Calculated properties

Formula  Space group  System  Functional  Remark  Result
Ge  Fd3̄m  non-dissociated 60° dislocation, Burgers vector 1/2⟨110⟩, line along ⟨110⟩, glide plane (111), core structure: glide set, with a 5/7 ring and a single period, dipole array with cores 20 Å apart  DFT-r2SCAN  not checked against measurements  (ΔV/V_bulk)_min of the atomic Voronoi cells at the core -7.7 %; max[(V_Voronoi − V_bulk)/V_bulk] over core atoms 13.7 %
V  Im3̄m  90° (edge) 1/2⟨111⟩ dislocation, b = 1/2⟨111⟩, line direction ⟨112⟩, slip plane (110), periodic dislocation dipole, core separation 22 Å  DFT-PBEsol  not checked against measurements  (ΔV/V_bulk)_min of the atomic Voronoi cells at the core -4.8 %; max[(V_Voronoi − V_bulk)/V_bulk] over core atoms 10.9 %; dislocation core width of the edge component, 25–75% disregistry 5.6 Å
BAs  F4̄3m  non-dissociated 60° dislocation, Burgers vector 1/2⟨110⟩, line along ⟨110⟩, glide plane (111), core structure: glide set, with a 5/7 ring and a single period, dipole array with cores 17 Å apart  DFT-r2SCAN  not checked against measurements  minimum relative change in atomic Voronoi volume at the As core, relative to bulk -8.2 %; upper limit of the per-atom Voronoi volume change with respect to the perfect crystal, As core 24.0 %
InAs (indium arsenide)  F4̄3m  30° Shockley partials, Burgers vector 1/6⟨112⟩, line along ⟨110⟩, glide plane (111), core structure: glide set, with its core atoms paired along the line, dipole array with cores 21 Å apart  DFT-r2SCAN  not checked against measurements  minimum relative change in atomic Voronoi volume at the As core, relative to bulk -4.6 %; upper limit of the per-atom Voronoi volume change with respect to the perfect crystal, As core 8.7 %
InN (indium nitride)  P6₃mc  perfect screw dislocation on the (0001) basal plane, Burgers vector 1/3⟨11-20⟩, line along ⟨11-20⟩, core structure: shuffle set, in the middle of a six-membered ring, dipole array with cores 17 Å apart  DFT-r2SCAN  not checked against measurements  (ΔV/V_bulk)_min of the atomic Voronoi cells at the core -2.2 %; max[(V_Voronoi − V_bulk)/V_bulk] over core atoms 2.0 %
Mo  Im-3m  1/2⟨111⟩ screw dislocation, Burgers vector 1/2⟨111⟩, line along ⟨111⟩, dipole array with cores 24 Å apart  DFT-PBEsol  not checked against measurements  (ΔV/V_bulk)_min of the atomic Voronoi cells at the core -0.2 %; max[(V_Voronoi − V_bulk)/V_bulk] over core atoms 3.4 %
ZnO (zinc oxide)  P6₃mc  90° Shockley partial dislocation on the basal plane, Burgers vector 1/3⟨1-100⟩, line along ⟨11-20⟩, glide plane (0001), core structure: glide set, unreconstructed, dipole array with cores 15 Å apart  DFT-r2SCAN  not checked against measurements  minimum relative change in atomic Voronoi volume at the Zn core, relative to bulk -3.8 %; upper limit of the per-atom Voronoi volume change with respect to the perfect crystal, Zn core 12.7 %
Rh  Fm3̄m  60° 1/2⟨110⟩ dislocation, b = 1/2⟨110⟩, line direction ⟨110⟩, slip plane (111), periodic dislocation dipole, core separation 24 Å  DFT-PBEsol  not checked against measurements  (ΔV/V_bulk)_min of the atomic Voronoi cells at the core -3.2 %; max[(V_Voronoi − V_bulk)/V_bulk] over core atoms 7.3 %; dislocation core width of the edge component, 25–75% disregistry 10.4 Å
CdTe (cadmium telluride)  F4̄3m  90° Shockley partials, b = 1/6⟨112⟩, line direction ⟨110⟩, slip plane (111), lowest-energy core found, periodic dislocation dipole, core separation 21 Å  DFT-r2SCAN  not checked against measurements  minimum relative change in atomic Voronoi volume at the Te core, relative to bulk -3.4 %; upper limit of the per-atom Voronoi volume change with respect to the perfect crystal, Te core 3.8 %
GaSb (gallium antimonide)  F4̄3m  perfect a/2⟨110⟩ edge dislocation with a ⟨110⟩ line on {001}, Burgers vector 1/2⟨110⟩, line along ⟨110⟩, glide plane (001), core structure: 5/7 ring, dipole array with cores 22 Å apart  DFT-r2SCAN  not checked against measurements; the crystal between the cell's cores is strongly sheared  minimum relative change in atomic Voronoi volume at the Sb core, relative to bulk -9.7 %; upper limit of the per-atom Voronoi volume change with respect to the perfect crystal, Sb core 20.7 %
SiC  F-43m  Frank partial of interstitial type, Burgers vector 1/3⟨111⟩, line along ⟨110⟩, fault plane (111), lowest core structure found, dipole array with cores 15 Å apart  DFT-r2SCAN  not checked against measurements  minimum relative change in atomic Voronoi volume at the C core, relative to bulk -13.1 %; upper limit of the per-atom Voronoi volume change with respect to the perfect crystal, C core 12.3 %